With ωB97M-V/SMD//B3LYP-D4 with no outer waters, we obtain for [Ge(C₆H₄O₂)(OH)₄]²⁻ in aqueous solution (octahedral, singlet, ligand bound by 2 phenolic O; ligand, in any protonation state: catecholate) a Wiberg bond order from Ge to the ligand's phenolic O of 0.47, a smallest Wiberg bond order among the Ge–OH bonds of 0.56 and a largest Wiberg index between germanium and any coordinated OH⁻ of 0.58.